With MACE-MPA-0+D3(BJ) (machine-learned potential), we obtain for BaSe (Fm-3m) (on the lattice of BaS) a longitudinal sound velocity vl (polycrystalline) of 4.232 km/s, a polycrystalline transverse sound velocity of 2.293 km/s and a Debye temperature from elastic wave velocities of 238.1 K.